DFT results

formula & space group & method & calculated density [g/cc] & energy relative to the most stable decomposition products [meV/atom] & cohesive energy of the solid [eV atom⁻¹] \\
\hline
orthorhombic (NH$_{4}$)$_{4}$(CO$_{3}$)(HCO$_{3}$)$_{2}$·H$_{2}$O & Fmm2, No. 42 & r²SCAN+rVV10 & 1.58 & -1 & 4.09 \\